Calculated properties

r2SCAN meta-GGA gives the (1 0 0) face of Hf5Te4 (space group I4/m) (terminated by Te over Hf) an out-of-plane displacement of outer tellurium atoms (positive away from the slab centre) of 0.02 Å.
HSE06 hybrid DFT predicts that Be_i migration in ordered zinc-blende InGaAs2 (2+ charge state) has a barrier height for (0 0 1) in-plane migration of 0.96 eV.